{"formula": "CdI2-type SiS2", "sg": "P-3m1", "xc": "rMS-RPBEl", "directional harmonic mean hole mass ⟨1/mh*⟩⁻¹ [m_0]": 0.501}
{"formula": "Mg5In6Al", "sg": "Immm", "case": "point defect Al_Mg^0 (site 3 of 3), 36-atom cell", "xc": "HSE06", "N(E) within ~0.4 eV of EF [states/eV per atom]": 0.359}
{"formula": "hexagonal hafnium diboride", "case": "point defect Al_Hf, 25% Al", "xc": "HSE06", "N(E) within ~0.4 eV of EF [states/eV per atom]": 0.097}
{"formula": "ordered W0.75Mo0.25Se1.5Te0.5", "sg": "Imm2", "case": "point defect Mo_Te^0, 24-atom cell", "xc": "HSE06", "net spin magnetisation per cell [μ_B]": 2, "max. atomic spin moment ms [μ_B]": 1.860}
{"formula": "Pb2GeBr6", "sg": "P-31m", "xc": "HSE06", "remark": "doubtful: it includes the strain energy of another functional's geometry", "formation energy per atom [eV per atom]": -0.9}
{"formula": "ZrS2", "sg": "P63mc", "case": "Cl substituting for S (site 1 of 2), 1 in 16", "xc": "PBE0", "calculated energy separation between the highest filled and lowest empty states [eV]": 0.000}
{"formula": "Pb3Nb2O8", "sg": "R-3m", "xc": "TM", "average volume per atom [Å³/atom]": 16}
{"formula": "ScNi2B2C", "sg": "I4/mmm", "case": "(100) surface, 6.7 Å film", "xc": "HSE06", "N(E) within ~0.2 eV of EF [states/eV per atom]": 0.369}